DFT results

Calculations on monoclinic Ba₄InNbO₈ (C2/m) ((100) in-plane biaxial strain of +3%) with MACE-MPA-0 (machine-learned potential) yield an E_strain of 13.67 meV per atom and an average in-plane stress (tensile positive) of 3.976 GPa.